First-principles data

[r2SCAN+U] sodium magnesium chromium oxide (NaMg3CrO5) [C2/m]: E_f = -2.70 eV/atom
[r²SCAN] UCoC2 [P4/nmm]: E_f = -0.17 eV/atom
[PBEsol] molybdenum oxide (Mo3O7) [I-4m2]: E_f = -1.93 eV/atom
[rev-vdW-DF2] TlCdClF2 [P4mm]: E_f = -1.78 eV/atom
[r2SCAN+U] zinc iron oxide (ZnFeO2) [C2/m]: E_f = -1.50 eV/atom
[r²SCAN] potassium scandium tungsten oxide (KScW2O8) [P-3m1]: E_f = -2.69 eV/atom
[r²SCAN] Pt-Mn-Al compound Pt2MnAl [P4/mmm]: E_f = -0.92 eV/atom
[r2SCAN+rVV10] lead zinc tungsten oxide (Pb2ZnWO6) [Pmn2_1]: E_f = -1.84 eV/atom